Calculated properties

Si-terminated tetragonal WSi2(112) with one W atom 3.1 Å below the surface replaced by In; r2SCAN+rVV10 on rescaled rev-vdW-DF2 geometries (remark: the same calculation in rev-vdW-DF2 missed its lab check on pure metals; metastable, as a structure with a displaced host atom lies lower); substitution energy of In for W (In referenced to gas-phase InH3 minus 3/2 H2, W to solid W): 1.78 eV; segregation energy E_seg with respect to the same type of site at a depth of 5.1 Å (negative if this site is favoured): -0.55 eV
SiMe3(NH2) adsorbed on hydroxylated α-Al2O3(0001), with 15.3 bridging OH per nm², adsorbed without dissociation, 0.73/nm²; r2SCAN+rVV10; net Bader charge of the adsorbate: 0.00 e; adsorbate-induced shift of the vacuum level: 0.02 eV
4H-SiC(0001), with one H on each top Si atom, reaction Si-H* + RuCp2 → Si-Ru(C5H5)* + CpH (RuCp2 = bis(cyclopentadienyl)ruthenium), 0.98 nm² cell; rev-vdW-DF2//r2SCAN+rVV10 (remark: r2SCAN+rVV10 missed its lab check on barriers; a higher saddle may lie on the way; on the hexagonally stacked one of this polytype's two terraces); activation barrier relative to the adsorbed state: 3.00 eV; ETS relative to the separated reactants: 2.63 eV
gas-phase dissociation TiCp2Me2 → TiCpMe2 + Cp; PBE0-D3(BJ)//ωB97X-D3(BJ) (remark: not checked against measurements); bond dissociation energy at 0 K: 3.08 eV